Computed values

crystal, symmetry, system, method, remark, result
Cr0.75Nb2.25B4, Immm, configurationally random alloy, r2SCAN, -, mean absolute spin magnetic moment within Cr atomic spheres 1.96 Bohr magnetons
Ca2CoRhSn4, Amm2, "(010)-oriented surface, outermost layer Ca2CoRhSn4, subsurface Ca2CoRhSn4", r2SCAN, -, outward shift δz of outer Co atoms with respect to mid-slab -0.11 Å; outward shift δz of outer Sn atoms with respect to mid-slab 0.15 Å; outward shift δz of outer Ca atoms with respect to mid-slab 0.05 Å; outward shift δz of outer Rh atoms with respect to mid-slab -0.15 Å
LuBi3O6, R-3, "N on O's site, site 18f at 0.05 0.2 0.39, in the growth that favours it most", r2SCAN with HSE06 band edges, further charges may be stable, formation energy with the Fermi level at midgap 2.55 eV
IrV3O9, C2/c, "point defect F_{O}, at (0.1, 0.39, 0.91), Wyckoff 8f", r2SCAN with HSE06 band edges, further charges may be stable, FWHM at 300 K of the luminescence from electron capture by a centre of charge +1 0.29 eV
OsGa3, P42/mnm, "Si on Ga's site, site 8j at 0.35 0.35 0.27, in the growth that favours it most", r2SCAN with HSE06 band edges, -, formation energy with the Fermi level at midgap 0.28 eV
Al2S3, R-3c, "(0001) surface, ending in Al over 3 S", r2SCAN, -, γ_surf 0.31 J/m²
Fe14GaGe, Cmmm, "(001) surface, ending in Fe2GaGe over 4 Fe and, on the other side, ending in 4 Fe over 4 Fe and 4 Fe", r2SCAN, -, mean surface excess energy per unit area 1.96 J/m²; mean surface stress (fxx + fyy)/2 (tension positive) 2.0 N/m
orthorhombic disilver sulfate, -, "point defect N_{O}, in the growth environment that most promotes this defect", r2SCAN with HSE06 band edges, -, E_form at the VBM (q = 0) 3.57 eV; E_form at the VBM (q = -1) 5.03 eV
Cd3ZnTe4, P-43m, vanadium-for-Zn substitution, r2SCAN+rVV10 with HSE06 band edges, -, FWHM at 300 K of the luminescence from electron capture by a centre of charge +1 0.27 eV
CaIr3Si7, R-3c, "(0001) surface, ending in Ca over 3 Si", r2SCAN, -, work function φ 3.45 eV
TmAcWO6, P312, point defect Mg_{Tm}, r2SCAN with HSE06 band edges, -, no-phonon line energy for electron trapping by the defect in charge state 0 3.44 eV; relaxation energy for electron capture in charge state 0 1.64 eV; avg. phonon energy (e⁻ capture at q = 0) 42 meV; lower bound on the electron–phonon coupling strength (Huang–Rhys S) for electron capture at defect charge 0 38.9; classical activation energy for non-radiative electron capture by a centre of charge 0 0.50 eV; emission maximum assuming radiative electron capture by a center of charge 0 1.80 eV
Nd3Cu4Ge4, Immm, "(100)-oriented surface, outermost layer Nd3Cu4Ge4, subsurface Nd3Cu4Ge4", r2SCAN, -, scalar surface stress ½ Tr f (positive if tensile) 1.6 N/m
ZrCo3B2, P6/mmm, "(10-11)-oriented surface, outermost layer a half-occupied layer of Co, subsurface B", r2SCAN, -, scalar surface stress ½ Tr f (positive if tensile) 3.3 N/m
Cu2AlBSe4, I-4, "vanadium-for-Cu substitution, Wyckoff position 2a (0, 0, 0)", HSE06, -, (+/0) CTL above the VBM 1.64 eV; donor ionization energy (+/0) 1.00 eV; acceptor ionization energy (0/−) 1.97 eV; (0/−) CTL below the CBM 0.66 eV; (−/2−) CTL above the VBM 2.44 eV; (−/2−) CTL below the CBM 0.19 eV
Zn2Ti3O8, P4332, "neutral O vacancy, site 8c at 0.39 0.39 0.39, O-rich", r2SCAN, -, formation enthalpy 5.31 eV
Ni (nickel), -, N diffusing interstitially, r2SCAN, -, barrier to long-range migration in three dimensions 1.25 eV
β-lanthanum disulphide, -, "point defect Br_{S}, Wyckoff 4c, x = 0.39, y = 0.25, z = 0.14", HSE06, -, (+/0) CTL above the VBM 1.29 eV; donor ionization energy (+/0) 0.02 eV
Tb4Fe3B6, C2/m, "(110)-oriented surface, outermost layer Tb, subsurface 2 B and Tb", r2SCAN, -, work function φ 2.64 eV
wurtz-stannite Cu2CdSiS4, -, "point defect V_{S}, 4b (0.22 0.84 0.87), allowed μi giving the lowest defect E_form", r2SCAN with HSE06 band edges, -, E_form at the VBM (q = +2) 1.14 eV; E_form at the VBM (q = +1) 2.03 eV; E_form at the VBM (q = 0) 1.79 eV; E_form at the VBM (q = -1) 3.73 eV; E_form at the VBM (q = -2) 5.90 eV
Ba2PtZrO6, Fm-3m, N on O's site, DD-RSH-CAM, -, (+/0) CTL above the VBM 1.74 eV; donor ionization energy (+/0) 2.55 eV; acceptor ionization energy (0/−) 2.34 eV; (0/−) CTL below the CBM 1.95 eV
AgAlTeSe, I2_12_12_1, point defect H_{i}, HSE06, -, (+/−) CTL above the VBM 1.13 eV; (+/−) CTL below the CBM 0.93 eV
Ag2SnSeS2, Cmc2_1, "point defect V_{Se}, in the growth environment that most promotes this defect", r2SCAN+rVV10 with HSE06 band edges, further charges may be stable, E_form at the VBM (q = 0) 1.57 eV; E_form at the VBM (q = -1) 2.40 eV; E_form at the VBM (q = -2) 3.48 eV
EuAuIn2, Cmcm, "(001)-oriented surface, outermost layer EuAu, subsurface In", r2SCAN, -, work function φ 2.79 eV
LiLaBi2, P4/nmm, "(102)-oriented surface, outermost layer LiLaBi, subsurface Bi", r2SCAN+rVV10, -, work function φ 3.62 eV